CaPdCuGa [R3m, No. 160], (11-20) surface plane, 17.1 Å thick film by r²SCAN → density of states within about 0.2 eV of the Fermi level 0.461 states/eV per atom
Sr4Mg3 [I4/mmm, No. 139], (101) surface plane, 8.1 Å thick film by HSE → density of states within about 0.2 eV of the Fermi level 0.797 states/eV per atom
LaIr2GeSi [I4mm, No. 107], (100) surface plane, 16.5 Å thick film by r2SCAN+SOC → density of states within about 0.2 eV of the Fermi level 0.435 states/eV per atom
La4CuZn [P4/mmm, No. 123], (110) surface plane, 7.9 Å thick film by r2SCAN+SOC → density of states within about 0.2 eV of the Fermi level 1.008 states/eV per atom
LaScNi2Si2 [P-3m1] by EV93 → density of states within about 0.2 eV of the Fermi level 0.480 states/eV per atom
BaPt2Zn4, (100)-cut slab, approximately 8 Å thick, indexed in the ordered unit cell, with Ga on the outermost Zn sites by GGA-PBEsol → density of states within about 0.2 eV of the Fermi level 0.358 states/eV per atom
ErNiC2 [Amm2, No. 38] by HSE → density of states within about 0.2 eV of the Fermi level 0.170 states/eV per atom, spin polarisation near the Fermi level 2.80 %, largest spin moment on one atom 3.003 μB
Ti5In6 [Immm, No. 71], (001) surface plane, 19.8 Å thick film by r²SCAN → density of states within about 0.2 eV of the Fermi level 0.869 states/eV per atom